Computed values

1. MgYAl in P63/mmc, (10-10) surface, 8.7 Å film: HSE06 DOS near EF (about ±0.2 eV) 0.843 states/eV per atom